We ran HSE06 ΔSCF on r2SCAN+rVV10 geometries on a surface Hf atom (bonded to 6 O, and to N of the adsorbate; 1.8 Å below the adsorbate-free surface's top heavy atom; one of 2 alike) beside the adsorbed product of the step O-H* + Sb(NMe2)3 → O-Sb(NMe2)2* + HNMe2 on hydroxylated (-111) face of monoclinic-phase HfO2 bearing 2.3 terminal and 2.3 bridging OH groups per square nanometer (surface coverage 0.76 nm⁻²) (remark: its lab check passed, but had no case like this; the product may have lower forms; less sure, as electrons probably drifted into a level that the hole pulls down; less sure for a transition metal in a compound) and found that its ΔEB(Hf 4f7/2) relative to the substrate line is 0.02 eV.